compound	symmetry	case	theory	remark	result
Zr4InTe8	#166	neutral N_i, 26-atom simulation cell	r2SCAN+SOC	-	density of states within about 0.4 eV of the Fermi level 0.334 states/eV per atom
Nb4MoSi3	#15	W_Mo, 1 out of 4	r2SCAN+rVV10	-	density of states within about 0.4 eV of the Fermi level 0.544 states/eV per atom
InAlTe3	#160	Ga_Al, 1 out of 7	rVV10	-	density of states within about 0.4 eV of the Fermi level 0.200 states/eV per atom
Ta2NbV3N6	#174	-	TM	-	density of states within about 0.4 eV of the Fermi level 0.262 states/eV per atom
Y2Ir4RhB4	#69	C_B, 25% C-doped	TPSS	doubtful: the average over energy may be far from the value at the Fermi level itself, and can even change the other way	density of states within about 0.4 eV of the Fermi level 0.341 states/eV per atom
Mg15Bi	P-6m2	-	DFT (PBEsol)	-	density of states within about 0.4 eV of the Fermi level 0.444 states/eV per atom
Sc2GeSe	#166	neutral B_i, 28-atom simulation cell	DFT (PBEsol)	-	density of states within about 0.4 eV of the Fermi level 0.302 states/eV per atom
NiSe	P63/m	-	GAM	-	density of states within about 0.4 eV of the Fermi level 0.702 states/eV per atom
MgPd5Ga	#123	neutral Mg_Pd (12-fold site), 28-atom simulation cell	rev-vdW-DF2	-	density of states within about 0.4 eV of the Fermi level 0.503 states/eV per atom
Pt2B	#194	-	DFT-LDA	-	density of states within about 0.4 eV of the Fermi level 0.509 states/eV per atom
Ca2Rh3Ni	#166	Mn_Ni, 1 out of 4	BEEF-vdW	-	density of states within about 0.4 eV of the Fermi level 0.889 states/eV per atom; spin polarisation near the Fermi level 2.60 %; net spin moment of the cell 2.675 μB; largest spin moment on one atom 3.149 μB
TaW3S5Se3	#6	-	v2-sregTM	-	density of states within about 0.4 eV of the Fermi level 0.226 states/eV per atom
MgFeCo3O8	R-3m	neutral O vacancy (3-fold site), 26-atom cell	DFT (PBEsol)	-	density of states within about 0.4 eV of the Fermi level 0.717 states/eV per atom; spin polarisation near the Fermi level -40.27 %; net spin moment of the cell 4.219 μB; largest spin moment on one atom 1.507 μB
Hf4Zr3C7	#166	neutral V_Zr (site 1 of 2), 42-atom simulation cell	DFT (r2SCAN)	-	density of states within about 0.4 eV of the Fermi level 0.261 states/eV per atom
YIr4B4	P42/n	-	SCAN+rVV10	-	density of states within about 0.4 eV of the Fermi level 0.283 states/eV per atom
RuB2	Pmmn	Sb substituting for Ru, 1 in 8	DFT (r2SCAN)	-	density of states within about 0.4 eV of the Fermi level 0.297 states/eV per atom